DFT results

compound  symmetry  method  remark  bulk modulus B [GPa]
Al2VAsO8  No. 216  MACE-MPA-0 (machine-learned potential)  -  182
Ga4Al4NAs7  R3m  PET-OMat-S (machine-learned potential)  -  66
potassium hexafluorotantalate (KTaF6)  No. 225  HSE06  -  16
WPt5  P-62m  SevenNet-0 (machine-learned potential)  -  267
TiVGe4  No. 22  PET-OMAD-S (machine-learned potential)  -  127
Sc3TiZn4  P4/mmm  PBEsol  -  92
RbKAuBi  P21/m  PBEsol  -  16
Lu2ZrInO  No. 123  PBEsol  -  110
Rb2HgGeSe4  No. 121  PBEsol  -  22
LaGeNO2  No. 74  PBEsol  -  188
Sc2Au3Ag  No. 99  r²SCAN  -  122
MnCr7  No. 139  PBEsol  doubtful  245
Cd2Hg2ZnTe5  No. 160  PBEsol  -  43
AgBiF4  No. 141  CAM-B3LYP  -  79
SrAgAs  No. 194  PBEsol  -  56
In2Sc3P3N2  C2/m  PET-OMAD-S (machine-learned potential)  -  85